| formula | space group | system | theory | remark | computed band gap [eV] | observed |
|---|---|---|---|---|---|---|
| CuGa(S1−xSex)2 (x = 0.25) | I-42d | randomly mixed alloy | hybrid DFT (HSE06) | - | 1.93 | undoped CuGaS1.5Se0.5 (alloy, I-42d): optical gap = 2.14 eV (absorption) |
| Ni6Si2B | P-62m | - | DFT (r2SCAN) | - | 0.00 | - |
| AgAlxSc1−xO2 (x = 0.233) | R-3m | randomly mixed alloy | hybrid DFT (HSE06) | - | 3.34 | - |
| CaSnxZr1−xO3 (x = 0.875) | Pnma | randomly mixed alloy | hybrid DFT (HSE06) | - | 4.51 | - |
| Zr13S24 | P-1 | - | DFT (r2SCAN) | - | 0.00 | - |
| CaxSr1−xO (x = 0.369) | Fm-3m | randomly mixed alloy | hybrid DFT (HSE06) | - | 4.93 | - |
| CuInxGa1−xSe2 (x = 0.125) | I-42d | randomly mixed alloy | hybrid DFT (HSE06) | - | 1.26 | - |
| ScxAl1−xN (x = 0.969) | Fm-3m | randomly mixed alloy | hybrid DFT (HSE06) | - | 0.97 | - |
| (ScxIn1−x)2Ge2O7 (x = 0.35) | C2/m | randomly mixed alloy | hybrid DFT (HSE06) | The cell didn't keep the structure that is given, since the atoms of one kind of site moved 0.09 Å together, so its values are those of a distorted form | 4.46 | - |
| CuxAg1−xGaS2 (x = 0.125) | I-42d | randomly mixed alloy | hybrid DFT (HSE06) | - | 2.15 | - |
| PbxMg1−xSe (x = 0.756) | Fm-3m | randomly mixed alloy | hybrid DFT (HSE06) | - | 1.42 | - |
| PtTe2Se2 | C2/m | - | r2SCAN+rVV10 | - | 0.00 | - |